{"formula": "B2 CsCl", "xc": "r²SCAN+rVV10 shifted to the HSE06 gap", "long-wavelength refractive index": 1.69, "electronic dielectric constant": 2.84, "n(589 nm)": 1.71, "ν_d": 51, "direct optical absorption onset E_onset at 1 μm⁻¹ [eV]": 6.68, "calculated onset–gap separation (E_onset − E_gap) [eV]": 0.03, "measured": "refractive index = 1.642 (at 589 nm, coordination number 8), electronic permittivity = 2.6 (CsCl type, infrared reflectivity oscillator fit)"}
{"formula": "SrBiFeO4", "sg": "P21/m, no. 11", "xc": "r²SCAN+U shifted to the HSE06 gap", "long-wavelength refractive index": 2.00, "electronic dielectric constant": 3.99, "n(589 nm)": 2.06, "long-wavelength refractive-index anisotropy": 0.063, "birefringence at 589 nm": 0.069, "ν_d": 20}